- BeZnSi2Sb4 (I-4): PET-MAD-S 1.6 (machine-learned potential) compression modulus 59 GPa
- tetragonal Ti6In2O (P4/mmm): LDA heat of formation -0.86 eV atom⁻¹
- rhombohedral CuHfAs2 (R-3m): PBEsol heat of formation -0.26 eV atom⁻¹
- Sn2SSe (Pmn21): LDA maximum zone-centre phonon frequency ω_max of the modelled cell 249.6 cm-1